Calculated properties

gas-phase ligand exchange Co(acac)2 + AlH(CH3)2 → CoH(acac) + Al(acac)(CH3)2, acac: acetylacetonate by PW6B95-D3(BJ)//ωB97X-D3(BJ) (remark: not checked against measurements) -> transition-state enthalpy (298 K, quartet, step 1 of 2) relative to infinitely separated reactants -86.8 kJ/mol
the reaction CH2CC* → CH2* + C2* on Si/Ti-terminated Ti5Si3(0001) by harmonic transition-state theory on r²SCAN+rVV10//rev-vdW-DF2 (remark: the same calculation in rev-vdW-DF2 missed its lab check on barriers; run without spin, with rev-vdW-DF2's change with spin added; the program warned about an electronic state) -> log10(kf/s⁻¹) at 200 °C 2.1, log10(kf/s⁻¹) at 300 °C 4.0, log10(kf/s⁻¹) at 400 °C 5.3
clean Si(001)-2×1, band of the rock of NH2 bonded to Ge (one mode per cell) at the reacting site after the step NH3(g) → NH2* + H* (at neighbouring atoms of two dimers in one row (bare Ge and bare Ge)), 2.4 nm² cell by rev-vdW-DF2 (remark: the product may have lower forms) -> harmonic vibrational frequency 862 cm-1
bare Ag(111) surface, band of the antisymmetric C-H stretch of CH3 bonded to N (4 modes per cell) at the reacting site after the step SiMe3(NMe2) → SiMe3* + NMe2*, 1.2 nm² surface cell by rev-vdW-DF2 (remark: such values missed their lab check in r2SCAN+rVV10; the product may have lower forms) -> intensity-weighted centroid of the harmonic frequencies 2906 cm-1